Relaxed structures from a DFT study of a Ga vacancy near the interface of Al2O3 on In0.5Ga0.5As(110)

They can include metastable forms and reference structures, such as a clean host or a free molecule. Learned potentials proposed many of the starting structures, and made any amorphous part.

A periodic cell (Al60As54Ga29H4In24O90, charge -2, net moment 1 μB), relaxed in r2SCAN:
261
Lattice="11.849 0 0 0 12.4576 0 0.4713 -0.3127 30.4117" pbc="T T T"
As 1.651 4.127 0.13
As 1.619 8.243 0.177
As 7.364 8.269 0.18
As 1.628 12.441 0.306
As 7.81 4.155 0.437
Ga 3.09 6.2 0.479
Ga 9.066 1.912 0.657
Ga 8.896 6.461 0.674
Ga 8.937 10.038 0.733
Ga 2.73 10.303 0.82
As 7.72 12.289 0.795
Ga 2.759 2.098 0.864
H 8.523 12.307 2.079
In 0.228 4.135 2.36
In 0.274 8.226 2.446
In 6.107 4.174 2.516
In 6.059 8.217 2.478
In 0.166 12.365 2.505
As 10.484 2.039 2.624
As 4.448 2.121 2.621
As 4.424 6.174 2.573
As 10.435 6.204 2.563
As 10.442 10.248 2.644
As 4.397 10.261 2.606
In 5.84 12.401 2.716
As 1.685 4.123 4.581
As 7.653 4.107 4.629
As 1.728 8.221 4.629
As 7.626 8.242 4.597
As 1.722 12.398 4.629
Ga 9.001 2.021 4.658
Ga 3.058 2.057 4.71
Ga 3.119 6.159 4.667
Ga 9.032 6.184 4.658
Ga 3.064 10.307 4.707
Ga 8.993 10.315 4.677
As 7.597 12.402 4.679
In 0.117 -0.046 6.72
As 10.353 2.013 6.711
In 0.108 4.087 6.698
As 4.448 6.158 6.731
As 10.353 6.165 6.739
In 6.045 8.237 6.72
In 11.946 8.242 6.7
As 4.449 10.324 6.733
As 10.357 10.332 6.723
In 6.045 -0.047 6.816
As 4.435 2.028 6.76
In 6.062 4.092 6.753
As 1.684 -0.051 8.813
As 1.676 4.091 8.802
As 7.648 4.068 8.826
Ga 3.048 6.155 8.787
Ga 8.984 6.16 8.846
As 1.688 8.245 8.779
As 7.637 8.249 8.796
Ga 3.048 10.327 8.79
Ga 8.985 10.35 8.812
As 7.632 -0.034 8.867
Ga 3.059 2.026 8.852
Ga 9.089 2.011 8.879
As 4.436 6.139 10.823
As 4.444 10.329 10.806
In 11.864 0.059 10.873
As 4.442 1.996 10.912
In 11.881 3.965 10.886
As 10.371 6.148 10.898
In 6.012 8.227 10.877
In 11.924 8.262 10.87
As 10.337 10.35 10.86
In 6.081 -0.073 11.036
In 6.071 4.061 10.953
As 10.164 2.028 11.057
Ga 8.81 10.417 12.85
As 1.691 -0.064 12.926
Ga 3.047 6.139 12.864
As 1.72 8.253 12.909
Ga 3.099 10.333 12.87
As 7.763 0.154 12.98
Ga 3.082 2.01 13.011
As 1.693 4.071 12.957
As 7.633 4.104 13.043
Ga 8.959 6.155 12.966
As 7.592 8.235 12.96
As 10.243 10.316 14.828
In 11.734 0.011 14.851
As 10.21 2.083 14.895
In 11.898 8.335 14.944
As 4.537 10.415 14.874
As 4.344 6.156 14.96
As 10.438 6.152 14.984
In 5.952 8.222 15.022
As 4.463 1.974 15.136
In 11.956 3.972 15.07
In 6.006 4.08 15.114
In 6.322 -0.019 15.183
Ga 2.586 6.453 16.664
Ga 2.977 10.323 16.728
As 1.551 -0.082 16.917
Ga 8.976 6.012 16.945
Ga 8.906 10.29 16.89
Ga 2.801 2.014 16.982
As 7.898 3.816 17.021
As 7.554 8.065 17.147
As 1.354 8.481 17.148
Ga 9.67 1.742 17.252
As 1.505 4.259 17.327
As 7.798 -0.009 17.423
H 3.922 10.439 18.004
H 7.174 4.04 18.347
O 3.569 6.639 18.311
O 10.328 9.969 18.271
O 10.823 2.802 18.488
O 3.411 1.423 18.9
O 9.983 5.516 18.877
O 10.483 0.465 19.052
O 4.941 4.053 19.118
Al 11.349 4.416 19.072
Al 10.994 11.324 19.17
Al 2.11 0.134 19.264
Al 3.731 5.26 19.367
Al 3.858 7.829 19.562
Al 7.04 8.417 19.584
O 5.156 9.009 19.57
Al 9.736 9.087 19.701
O 8.042 9.848 19.677
O 0.792 11.158 19.731
O 8.765 7.645 19.881
Al 11.19 1.804 19.961
Al 4.018 2.665 19.98
O 6.268 11.545 20.066
Al 9.001 6.009 20.243
O 1.121 1.338 20.284
O 2.761 4.048 20.253
Al 6.235 4.011 20.336
Al 4.852 10.597 20.307
O 3.203 11.281 20.269
O 5.939 2.291 20.386
O 0.741 5.715 20.426
O 2.308 8.364 20.36
O 7.337 5.383 20.54
O 4.495 6.467 20.51
Al 1.894 10.104 20.534
Al 6.325 0.668 20.721
O 11.283 8.527 20.669
O 10.065 10.729 20.749
Al 8.104 11.187 20.733
O 11.012 3.606 20.764
Al 0.8 7.398 20.896
O 8.053 0.513 21.097
O 6.681 7.927 21.37
Al 1.64 4.593 21.498
Al 5.926 6.298 21.578
O 10.682 1.184 21.695
O 3.567 2.121 21.679
Al 1.878 1.765 21.8
O 5.437 4.468 21.894
O 9.826 5.918 21.878
Al 11.174 9.943 21.953
O 5.289 0.414 22.079
O 4.98 10.178 22.096
Al 9.02 1.391 22.219
Al 10.233 4.191 22.24
O 1.186 9.958 22.151
O 7.761 10.468 22.376
Al 6.456 9.237 22.519
O 8.765 3.127 22.603
O 1.163 3.171 22.553
O 2.61 5.419 22.725
O 0.573 7.085 22.72
O 1.433 0.479 22.971
Al 4.846 1.97 22.985
Al 10.63 7.147 22.991
Al 11.486 0.41 23.056
O 5.196 6.567 23.16
O 10.418 8.875 23.172
Al 4.779 11.602 23.221
Al 4.314 5.006 23.307
O 11.036 11.234 23.289
O 8.937 0.426 23.709
O 11.145 4.372 23.731
Al 1.971 9.656 23.703
O 2.9 8.174 23.82
O 6.468 1.966 23.898
Al 1.964 6.614 23.912
Al 7.964 11.364 23.922
Al 7.623 3.295 24.098
O 4.288 3.408 24.05
O 3.214 10.889 24.13
O 4.112 0.725 24.153
O 6.144 8.719 24.16
O 6.27 11.673 24.195
Al 0.484 2.975 24.313
O 11.195 1.537 24.378
Al 4.535 7.631 24.389
Al 2.369 0.544 24.491
O 6.971 4.757 24.641
O 10.141 6.709 24.623
Al 10.722 10.027 24.584
O 3.598 6.021 24.907
O 0.705 9.672 24.904
O 8.865 10.261 24.947
O 2.078 2.215 24.978
Al 9.515 1.261 25.227
Al 6.024 0.666 25.263
O 8.841 2.908 25.345
Al 11.247 5.327 25.265
O 0.915 6.392 25.396
Al 3.705 2.78 25.582
O 12.108 3.831 25.87
Al 6.562 8.508 25.88
O 2.07 -0.217 26.048
O 7.732 0.47 25.967
Al 3.336 11.006 25.967
O 7.537 7.014 26.065
O 4.83 8.17 26.113
Al 9.288 7.029 26.153
O 5.033 1.795 26.337
Al 6.871 5.308 26.272
O 4.939 11.45 26.311
O 10.779 10.314 26.357
Al 3.79 5.602 26.633
O 3.005 3.98 26.745
O 10.206 5.639 26.762
O 2.531 9.692 26.82
Al 0.661 9.94 26.759
Al 8.992 10.095 26.775
O 10.099 1.404 26.879
O 7.145 9.813 26.914
Al 8.999 3.043 27.148
O 5.387 5.428 27.053
Al 1.193 6.815 27.142
Al 1.336 3.661 27.275
O 9.462 8.368 27.282
O 2.913 6.953 27.432
O 7.748 4.306 27.473
Al 3.752 8.553 27.513
O 12.155 8.273 27.576
Al 7.936 0.337 27.73
Al 5.769 10.726 27.691
Al 1.774 0.304 27.832
O 0.956 1.959 27.819
O 0.75 5.272 27.952
O 0.508 11.441 27.953
O 9.087 11.458 27.973
Al 4.979 1.21 28.084
O 3.411 0.555 28.244
Al 11.098 1.842 28.244
O 6.296 -0.129 28.298
O 8.053 1.99 28.271
O 10.418 3.496 28.31
Al 10.864 5.202 28.354
O 4.756 9.567 28.478
Al 10.674 8.248 28.624
Al 10.735 11.471 28.789
Al 6.968 3.325 28.853
O 5.444 2.579 29.015
O 10.519 6.601 29.348
O 10.71 0.693 29.497
O 10.593 9.806 29.489
H 4.625 5.898 29.734

A periodic cell (Al60As54Ga29H4In24O90, charge -2, net moment 1 μB), relaxed in r2SCAN:
261
Lattice="11.849 0 0 0 12.4576 0 0.4713 -0.3127 30.4117" pbc="T T T"
As 1.598 4.078 0.157
As 1.578 8.194 0.206
As 7.356 8.264 0.167
As 1.576 12.368 0.332
As 7.807 4.162 0.431
Ga 3.042 6.146 0.498
Ga 9.062 1.919 0.643
Ga 8.894 6.466 0.677
Ga 8.92 10.054 0.719
As 7.701 12.294 0.786
Ga 2.683 2.029 0.881
Ga 2.691 10.248 0.863
H 8.484 12.312 2.083
In 0.173 4.09 2.382
In 6.066 4.124 2.491
In 0.225 8.186 2.465
In 6.029 8.166 2.459
In 0.111 12.314 2.523
As 10.433 1.994 2.649
As 4.395 2.072 2.619
As 4.383 6.125 2.585
As 10.392 6.165 2.588
As 4.363 10.203 2.635
As 10.386 10.204 2.665
In 5.794 12.355 2.7
As 7.579 4.037 4.631
As 1.625 4.058 4.6
As 1.672 8.157 4.647
As 7.557 8.169 4.607
As 1.662 12.331 4.644
Ga 2.998 1.99 4.713
Ga 8.93 1.954 4.671
Ga 3.064 6.092 4.68
Ga 8.962 6.113 4.664
Ga 3.008 10.242 4.728
Ga 8.918 10.245 4.685
As 7.527 12.333 4.685
As 10.265 1.927 6.736
In 11.871 4.002 6.703
In 5.966 8.144 6.724
In 11.861 8.158 6.696
As 10.265 10.245 6.741
In 11.877 12.324 6.714
As 4.354 1.945 6.772
In 5.985 4.005 6.759
As 4.366 6.068 6.759
As 10.268 6.079 6.75
As 4.376 10.232 6.764
In 5.96 12.327 6.816
As 1.573 3.989 8.818
Ga 8.88 6.044 8.847
Ga 2.943 6.055 8.809
As 1.58 8.14 8.788
As 7.528 8.135 8.821
Ga 2.954 10.214 8.809
Ga 8.873 10.237 8.822
As 1.605 12.293 8.796
Ga 2.958 1.928 8.854
Ga 8.981 1.912 8.903
As 7.536 3.961 8.853
As 7.53 12.319 8.883
In 11.752 -0.078 10.811
In 11.773 8.119 10.85
As 4.331 10.213 10.846
As 4.326 1.904 10.916
In 11.749 3.852 10.88
As 4.315 6.003 10.851
As 10.217 6.01 10.921
In 5.881 8.101 10.898
As 10.207 10.222 10.88
In 5.977 3.965 11.019
In 5.95 12.287 11.034
As 10.078 1.881 11.075
Ga 8.692 5.925 12.935
Ga 2.935 5.998 12.902
As 1.589 8.085 12.876
Ga 2.958 10.163 12.895
Ga 8.639 10.289 12.852
As 1.592 12.254 12.871
As 7.599 0.033 13.024
Ga 2.935 1.897 12.983
As 7.599 3.754 13.034
As 1.53 3.938 12.988
As 7.475 8.086 12.976
In 11.666 -0.109 14.771
In 11.712 8.091 14.832
As 10.18 10.175 14.765
As 10.199 5.972 14.94
In 5.938 3.957 15.044
As 4.205 5.978 15.031
As 4.341 10.136 14.966
As 4.27 1.886 15.142
In 11.772 3.869 15.091
In 5.877 8.018 15.065
In 5.972 12.252 15.082
As 10.078 1.879 15.165
Ga 2.721 9.816 16.748
Ga 2.498 6.328 16.772
Ga 8.913 10.032 16.842
As 1.596 12.099 16.867
Ga 2.678 2.046 17.025
Ga 8.849 5.882 16.979
As 7.738 3.698 17.104
As 0.98 8.16 17.122
As 7.748 12.201 17.141
As 7.5 7.963 17.224
As 1.26 4.146 17.385
Ga 9.598 1.531 17.509
H 3.548 9.539 18.13
O 10.407 9.947 18.182
H 6.904 4.106 18.32
O 3.487 6.69 18.337
Al 11.584 11.261 18.29
O 10.664 0.235 18.709
O 3.412 1.517 18.798
O 9.865 5.463 18.965
O 10.479 2.661 19.09
Al 11.163 4.282 19.13
Al 2.27 0.148 19.222
O 4.667 4.302 19.221
Al 3.94 8.025 19.41
Al 7.137 8.616 19.641
O 5.318 9.169 19.556
O 0.861 11.164 19.65
O 6.051 11.928 19.649
Al 3.331 5.473 19.669
O 8.068 10.106 19.703
Al 9.91 9.289 19.752
Al 11.291 1.333 19.909
Al 3.981 2.775 19.934
O 8.882 7.861 19.9
O 5.989 2.465 20.226
Al 6.115 4.219 20.234
Al 4.968 10.772 20.243
O 3.293 11.413 20.213
O 1.203 1.25 20.256
O 2.564 3.868 20.335
Al 8.947 6.196 20.282
O 2.47 8.609 20.339
O 1.628 6.075 20.364
O 7.265 5.578 20.491
O 4.459 6.698 20.533
Al 6.411 0.831 20.579
Al 1.996 10.261 20.559
O 11.449 8.62 20.689
O 11.52 4.316 20.927
Al 1.059 7.601 20.924
O 10.136 10.737 20.901
Al 8.449 11.256 20.91
O 8.168 0.588 20.975
O 6.756 8.064 21.403
Al 1.459 4.63 21.502
O 10.766 1.199 21.627
O 3.691 2.082 21.623
Al 5.893 6.463 21.551
Al 1.978 1.86 21.744
O 5.397 4.576 21.857
O 9.77 6.094 21.929
Al 11.304 10.02 21.995
O 5.118 10.386 22.034
O 5.586 0.568 22.081
Al 9.096 1.5 22.148
O 1.296 10.079 22.173
Al 10.344 4.42 22.263
O 8.934 3.249 22.527
Al 6.519 9.374 22.538
O 7.826 10.608 22.456
O 1.185 3.131 22.611
O 0.626 7.117 22.688
O 2.555 5.361 22.803
O 1.544 0.535 22.929
Al 4.968 2.095 22.93
Al 11.612 0.494 23.046
Al 10.695 7.26 23.009
O 5.217 6.636 23.169
O 10.536 8.977 23.223
Al 4.918 11.773 23.19
Al 4.3 5.075 23.273
O 11.142 11.338 23.337
O 9.001 0.556 23.65
Al 2.066 9.749 23.723
O 11.239 4.5 23.753
O 2.939 8.234 23.809
O 6.596 2.137 23.891
Al 2.007 6.651 23.922
O 4.377 3.486 24.042
Al 8.038 11.507 24.004
O 4.21 0.827 24.061
Al 7.785 3.438 24.053
O 3.316 10.976 24.117
O 6.164 8.828 24.16
O 11.27 1.619 24.347
Al 0.576 3.04 24.327
O 6.339 11.805 24.26
Al 2.483 0.6 24.45
Al 4.571 7.697 24.398
O 7.162 4.904 24.591
O 10.226 6.809 24.65
Al 10.815 10.129 24.619
O 3.631 6.099 24.914
O 0.804 9.774 24.928
O 2.166 2.258 24.998
O 8.959 10.387 24.982
Al 6.186 0.873 25.206
Al 9.622 1.358 25.195
O 8.964 3.008 25.314
Al 11.326 5.416 25.293
O 0.98 6.479 25.428
Al 3.776 2.856 25.568
O 7.86 0.565 25.923
O 12.182 3.899 25.879
Al 6.614 8.59 25.873
O 2.166 -0.152 26.023
Al 3.394 11.034 25.955
O 7.606 7.109 26.064
O 4.894 8.213 26.122
Al 6.966 5.393 26.232
Al 9.358 7.102 26.171
O 5.097 1.833 26.304
O 10.858 10.333 26.397
O 4.97 11.409 26.369
Al 3.859 5.664 26.628
O 3.075 4.04 26.749
O 10.274 5.706 26.78
O 2.597 9.733 26.846
Al 0.74 9.982 26.786
Al 9.067 10.141 26.802
O 10.193 1.487 26.857
O 7.222 9.868 26.925
O 5.466 5.447 26.987
Al 9.091 3.122 27.127
Al 1.275 6.875 27.176
Al 1.407 3.718 27.281
O 9.525 8.419 27.323
O 7.827 4.376 27.441
O 2.996 7.004 27.464
Al 3.836 8.607 27.531
O 12.229 8.325 27.614
Al 8.012 0.399 27.702
Al 5.834 10.752 27.725
Al 1.845 0.374 27.777
O 1.018 2.014 27.813
O 0.578 11.515 27.943
O 0.823 5.327 27.971
O 9.162 11.527 27.967
Al 5.036 1.243 28.06
O 8.124 2.056 28.224
O 6.375 -0.073 28.268
O 3.457 0.627 28.283
Al 11.162 1.904 28.252
O 10.483 3.559 28.323
Al 10.935 5.262 28.371
O 4.852 9.569 28.532
Al 10.744 8.296 28.655
Al 7.024 3.383 28.799
Al 10.807 11.526 28.794
O 5.506 2.635 28.95
O 10.567 6.646 29.376
O 10.745 0.752 29.499
O 10.634 9.863 29.508
H 4.569 5.838 29.746

A periodic cell (Al60As54Ga29H4In24O90, charge -2, net moment 1 μB), relaxed in r2SCAN:
261
Lattice="11.849 0 0 0 12.4576 0 0.4713 -0.3127 30.4117" pbc="T T T"
As 1.602 4.086 0.153
As 1.579 8.199 0.201
As 7.348 8.271 0.169
As 1.581 12.379 0.323
As 7.803 4.173 0.438
Ga 3.045 6.153 0.496
Ga 9.056 1.928 0.643
Ga 8.889 6.476 0.676
Ga 8.914 10.06 0.719
As 7.696 12.301 0.787
Ga 2.69 2.039 0.875
Ga 2.693 10.254 0.851
H 8.484 12.319 2.081
In 0.173 4.095 2.376
In 6.065 4.129 2.495
In 0.226 8.191 2.46
In 6.025 8.171 2.461
In 0.112 12.319 2.513
As 10.433 1.998 2.646
As 4.397 2.076 2.618
As 4.381 6.129 2.586
As 10.393 6.171 2.584
As 4.36 10.209 2.631
As 10.386 10.208 2.659
In 5.793 12.358 2.7
As 7.582 4.038 4.631
As 1.625 4.058 4.596
As 1.672 8.158 4.643
As 7.559 8.17 4.604
As 1.661 12.332 4.637
Ga 2.998 1.991 4.709
Ga 8.932 1.955 4.669
Ga 3.062 6.093 4.678
Ga 8.964 6.114 4.66
Ga 3.007 10.243 4.724
Ga 8.92 10.246 4.682
As 7.529 12.334 4.684
As 10.268 1.924 6.734
In 11.873 3.999 6.7
As 10.27 6.077 6.747
In 5.968 8.141 6.72
In 11.863 8.156 6.693
As 10.268 10.242 6.737
In 11.88 12.321 6.709
As 4.355 1.943 6.768
In 5.987 4.002 6.757
As 4.368 6.066 6.756
As 4.378 10.23 6.758
In 5.962 12.325 6.813
Ga 2.962 1.921 8.849
As 1.577 3.983 8.814
Ga 2.947 6.049 8.806
Ga 8.883 6.038 8.843
As 1.584 8.134 8.783
As 7.532 8.129 8.815
Ga 2.958 10.208 8.804
Ga 8.877 10.231 8.817
As 1.609 12.288 8.791
Ga 8.984 1.906 8.9
As 7.54 3.955 8.85
As 7.534 12.313 8.88
In 11.757 -0.088 10.806
As 4.319 5.993 10.847
In 11.779 8.109 10.845
As 4.337 10.204 10.841
As 4.332 1.894 10.911
In 11.753 3.842 10.874
As 10.223 6 10.916
In 5.887 8.092 10.892
As 10.213 10.213 10.873
In 5.982 3.956 11.016
In 5.955 12.277 11.03
As 10.082 1.871 11.071
Ga 8.649 10.277 12.847
Ga 8.701 5.912 12.93
Ga 2.94 5.984 12.897
As 1.595 8.071 12.872
Ga 2.963 10.15 12.888
As 1.598 12.241 12.867
As 7.609 0.022 13.02
Ga 2.941 1.883 12.976
As 7.607 3.742 13.028
As 1.536 3.923 12.981
As 7.484 8.074 12.966
In 11.677 -0.128 14.773
In 11.716 8.076 14.826
As 10.187 10.159 14.761
As 10.207 5.952 14.936
In 5.949 3.941 15.041
As 4.212 5.96 15.024
As 4.352 10.116 14.957
As 4.279 1.872 15.136
In 11.781 3.853 15.085
In 5.887 7.994 15.053
In 5.977 12.235 15.073
As 10.087 1.861 15.166
Ga 2.732 9.794 16.737
Ga 2.507 6.317 16.765
Ga 8.928 10.01 16.846
As 1.616 12.085 16.863
Ga 2.689 2.036 17.02
Ga 8.857 5.849 16.975
As 7.74 3.669 17.105
As 0.986 8.146 17.114
As 7.762 12.188 17.129
As 7.51 7.926 17.203
As 1.269 4.133 17.381
Ga 9.62 1.521 17.515
H 3.567 9.502 18.116
O 10.437 9.932 18.167
H 6.906 4.09 18.318
O 3.487 6.687 18.332
Al 11.604 11.247 18.293
O 10.687 0.225 18.703
O 3.435 1.507 18.802
O 9.863 5.434 18.957
O 10.495 2.645 19.088
Al 11.172 4.269 19.13
Al 2.283 0.147 19.218
O 4.663 4.301 19.225
Al 3.941 8.03 19.398
Al 7.151 8.561 19.62
O 5.332 9.167 19.559
O 8.114 10.027 19.582
Al 3.326 5.48 19.669
Al 9.881 9.294 19.738
O 0.895 11.181 19.654
Al 11.304 1.32 19.914
Al 3.966 2.78 19.941
O 8.894 7.823 19.901
O 6.333 11.769 19.94
O 5.966 2.446 20.218
Al 6.108 4.207 20.238
O 3.351 11.413 20.188
O 1.22 1.252 20.255
O 2.553 3.879 20.33
Al 8.953 6.165 20.282
O 2.477 8.621 20.338
Al 5.009 10.738 20.312
O 1.622 6.092 20.366
O 7.264 5.558 20.493
O 4.459 6.702 20.526
Al 2.025 10.276 20.571
Al 6.441 0.858 20.666
O 11.443 8.652 20.672
Al 8.273 11.279 20.759
O 11.521 4.316 20.927
Al 1.049 7.625 20.918
O 10.039 10.754 20.882
O 8.196 0.655 20.984
O 6.755 8.051 21.396
Al 1.454 4.642 21.503
O 10.8 1.212 21.637
O 3.678 2.103 21.636
Al 5.886 6.453 21.551
Al 1.969 1.865 21.756
O 5.388 4.572 21.86
O 9.772 6.089 21.931
Al 11.253 10.056 21.955
O 5.537 0.569 22.105
O 5.069 10.352 22.089
Al 9.136 1.507 22.164
O 1.281 10.099 22.164
Al 10.352 4.422 22.271
O 7.77 10.612 22.381
O 8.948 3.254 22.539
Al 6.503 9.353 22.538
O 1.181 3.139 22.62
O 0.618 7.132 22.682
O 2.548 5.371 22.803
O 1.547 0.54 22.941
Al 4.941 2.103 22.956
Al 10.687 7.273 23
Al 11.618 0.499 23.061
O 5.205 6.641 23.165
O 10.52 8.99 23.197
Al 4.902 11.765 23.233
Al 4.288 5.081 23.279
O 11.128 11.347 23.321
O 8.995 0.557 23.657
Al 2.048 9.758 23.714
O 11.244 4.509 23.76
O 2.93 8.245 23.808
O 6.589 2.149 23.886
Al 1.996 6.664 23.918
Al 8.039 11.487 23.923
O 4.2 0.833 24.091
Al 7.787 3.445 24.053
O 4.363 3.495 24.057
O 3.294 10.987 24.13
O 6.167 8.819 24.165
Al 0.569 3.047 24.338
O 6.355 11.818 24.263
O 11.262 1.623 24.358
Al 4.561 7.701 24.398
Al 2.473 0.605 24.468
O 7.158 4.91 24.591
O 10.223 6.824 24.645
Al 10.804 10.132 24.596
O 3.622 6.107 24.914
O 0.789 9.776 24.922
O 8.94 10.392 24.95
O 2.157 2.264 25.013
Al 6.205 0.889 25.21
Al 9.602 1.356 25.209
O 8.962 3.016 25.319
Al 11.322 5.428 25.295
O 0.974 6.491 25.428
Al 3.77 2.859 25.584
O 7.858 0.609 25.949
O 12.176 3.909 25.889
Al 6.605 8.59 25.879
O 2.144 -0.151 26.036
Al 3.374 11.038 25.967
O 7.597 7.111 26.071
O 4.882 8.221 26.122
Al 6.96 5.394 26.233
Al 9.35 7.114 26.164
O 5.103 1.843 26.31
O 10.84 10.354 26.374
O 4.957 11.402 26.363
Al 3.849 5.672 26.628
O 3.068 4.048 26.759
O 10.265 5.719 26.777
Al 0.719 9.994 26.779
Al 9.052 10.16 26.778
O 10.188 1.5 26.867
O 2.578 9.736 26.852
O 7.214 9.876 26.919
O 5.457 5.454 26.983
Al 9.083 3.124 27.134
Al 1.265 6.889 27.176
Al 1.399 3.728 27.292
O 9.514 8.438 27.309
O 7.815 4.375 27.444
O 2.986 7.011 27.466
Al 3.824 8.614 27.532
O 12.211 8.337 27.609
Al 8.002 0.411 27.718
Al 5.825 10.757 27.72
Al 1.831 0.378 27.791
O 1.01 2.023 27.826
O 0.558 11.52 27.947
O 0.813 5.342 27.975
O 9.151 11.535 27.962
Al 5.031 1.251 28.062
O 6.363 -0.07 28.269
O 3.45 0.636 28.276
Al 11.154 1.916 28.261
O 8.128 2.063 28.252
O 10.476 3.572 28.329
Al 10.924 5.275 28.369
O 4.842 9.576 28.533
Al 10.724 8.308 28.647
Al 7.019 3.389 28.809
Al 10.79 11.535 28.796
O 5.501 2.637 28.96
O 10.552 6.66 29.372
O 10.735 0.76 29.506
O 10.62 9.871 29.508
H 4.575 5.845 29.746
